| Compound | Functional | Remark | Activation energy for migration of the Ti–vacancy pair on Rh sites along [1-10] [eV] | Activation energy for migration of the Ti–vacancy pair on Rh sites along [33-2] [eV] |
|---|---|---|---|---|
| Ti diffusion along the Σ11 (113)[1-10] symmetric tilt grain boundary in fcc Rh | RPBE | the same calculation in r2SCAN missed its lab check | 0.81 | 1.65 |